Simulation summary

Task: estimate the vdW-DF2 result for TaTi5 in P6/mmm.
Answer: DOS near E_F (about ±0.4 eV) 1.308 states/eV per atom

Q: What does MGGAC give for Hf6O in C2/m?
A: The DOS near E_F (about ±0.4 eV) is 0.486 states/eV per atom.

Q: What does GGA-PBEsol give for Ca3Ag2Zn7 in C2/m?
A: The DOS near E_F (about ±0.4 eV) is 0.455 states/eV per atom.

Q: What does r2SCAN+rVV10 give for Re(Mo) (site 1 of 2) in TaW4Mo3 in Pmmm (1 in 12)?
A: The DOS near E_F (about ±0.4 eV) is 0.423 states/eV per atom.

Task: estimate the r2SCAN+D3(BJ) result for Ta(Hf) in HfMoGa6 in P4/mmm (1 in 4).
Answer: DOS near E_F (about ±0.4 eV) 0.364 states/eV per atom

Q: What does HSE give for Sc3Ru2Au in P4/mmm?
A: The DOS near E_F (about ±0.4 eV) is 0.337 states/eV per atom.

Task: estimate the GAM result for TiCu3S4 in P-43m.
Answer: DOS near E_F (about ±0.4 eV) 0.716 states/eV per atom

Q: What does HSE give for neutral As(i) in Sc5As3 in P6_3/mcm (32-atom cell)?
A: The DOS near E_F (about ±0.4 eV) is 0.559 states/eV per atom.

Q: What does HSE give for Nb(Sc) (next to 7 Ga) in Sc4PdGa3 in Pmm2 (1 in 16)?
A: The DOS near E_F (about ±0.4 eV) is 0.546 states/eV per atom.

Q: What does r²SCAN give for HfSnTe4 in P3m1?
A: The DOS near E_F (about ±0.4 eV) is 0.269 states/eV per atom.

Q: What does GGA-PBEsol give for W substituting for Hf in Hf6Zr2N in Fm-3m (1 in 24)?
A: The DOS near E_F (about ±0.4 eV) is 1.045 states/eV per atom.

Q: What does r²SCAN give for neutral Ta(Mo) (site 3 of 3) in ordered Ta0.2Nb0.8Mo in P4/mmm (40-atom cell)?
A: The DOS near E_F (about ±0.4 eV) is 0.737 states/eV per atom.

Task: estimate the r²SCAN result for a neutral Mo-on-Co antisite (site 2 of 2) in MoRu4Co3 in Cmm2 (32-atom cell).
Answer: DOS near E_F (about ±0.4 eV) 0.938 states/eV per atom, spin polarization near E_F -8.36 % and maximum local spin moment 1.502 μB

Task: estimate the r²SCAN result for neutral V(Mg) in MgIr3 in I4/mmm (32-atom cell).
Answer: DOS near E_F (about ±0.4 eV) 0.703 states/eV per atom

Q: What does r²SCAN give for Ga(B) in Mg2Ir5B2As in P4/mbm (1 in 12)?
A: The DOS near E_F (about ±0.4 eV) is 0.281 states/eV per atom.

Q: What does LDA give for Li2CuAs in P-3m1?
A: The DOS near E_F (about ±0.4 eV) is 0.066 states/eV per atom.

Task: estimate the v2-sregTM result for Pd4Al in P213.
Answer: DOS near E_F (about ±0.4 eV) 0.673 states/eV per atom

Q: What does GGA-PBEsol give for SrSc2In3 in P4/mmm?
A: The DOS near E_F (about ±0.4 eV) is 0.716 states/eV per atom.

Q: What does GGA-PBEsol give for ordered Hf0.5Zr0.5Cu3 in Pmm2?
A: The DOS near E_F (about ±0.4 eV) is 0.486 states/eV per atom.

Q: What does GAM give for Cl(P) in V3P in Pm-3n (1 in 8)?
A: The DOS near E_F (about ±0.4 eV) is 0.643 states/eV per atom.

Task: estimate the HISS result for W(Cu) in tetragonal SrCuO2 (1 in 8).
Answer: DOS near E_F (about ±0.4 eV) 0.101 states/eV per atom

Task: estimate the GGA-PBEsol result for SrCd6Ag4 in P-6m2.
Answer: DOS near E_F (about ±0.4 eV) 0.405 states/eV per atom and highest Γ-point phonon frequency of the simulation cell 153.3 cm-1

Task: estimate the GGA-PBEsol result for Zn(Ag) in Au4Ag in I4/m (25% Zn).
Answer: DOS near E_F (about ±0.4 eV) 0.292 states/eV per atom

Task: estimate the LDA result for neutral Sn(Si) (site 5 of 12) in ordered Sn0.1875Ge0.0625Si0.75 in Cm (32-atom cell).
Answer: DOS near E_F (about ±0.4 eV) 0.143 states/eV per atom